DFT (LDA) run on cubic Li4HF3 [Pm-3m], +0.75% strain applied along the [111] axis finished: volume per atom = 7.7 A^3/atom
SevenNet-l3i5 (machine-learned potential) run on trigonal Ti2ZrCa3O9 [P-3m1] finished: volume per atom = 12.8 A^3/atom
MACE-MPA-0 (machine-learned potential) run on trigonal IrRu2O6 [P-3m1], biaxial ε_∥ = -0.8%, (0001) plane finished: volume per atom = 9.7 A^3/atom
CHGNet 0.3.0 (machine-learned potential) run on tetragonal InTlIr4U4 [P4/m], biaxial ε_∥ = +1.5%, (001) plane finished: volume per atom = 21.4 A^3/atom